Task: estimate the PET-MAD, by classical dynamics result for LiCaN (space group No. 62) (element: Li, temperature: 600, vacancies: 2).
Answer: log10 of Li's ionic conductivity (or its upper limit) at 600 K with 2% of its sites empty, in dynamics under a universal potential 0.10 S/cm and activation energy of Li's diffusion with 2% of its sites empty, in dynamics under a universal potential -0.12 eV